Computed values

| formula | system | method | remark | transition-state energy (relative to the separated reactants) [eV] | activation barrier (from the adsorbed state) [eV] | reaction energy (from the separated reactants to the adsorbed products) [eV] | reaction energy (from the separated reactants to the separated products) [eV] |
|---|---|---|---|---|---|---|---|
| amorphous SiO2 with 4.1 OH per nm² | reaction O-H* + Mo(NtBu)2(NMe2)2 → O-Mo(NtBu)2(NMe2)* + HNMe2 (Mo(NtBu)2(NMe2)2 = bis(tert-butylimido)bis(dimethylamido)molybdenum) at a full inhibitor layer of (dimethylamino)trimethylsilane (bound by SiMe3(NMe2) + H* → SiC3H9* + C2H7N; 2.8 per nm²), 1.45 nm² cell | rev-vdW-DF2//r2SCAN+rVV10 | not checked against measurements; one patch of a glass that a learned potential made; the slab has a lower form | 1.69 | 2.23 | 1.70 | 1.22 |